Task: estimate the r2SCAN result for interstitial K in RbFe2P2 (I4/mmm) (remark: may include the filling of a band).
Answer: binding energy of one added K atom -1.47 eV and voltage for one added K atom -1.47 V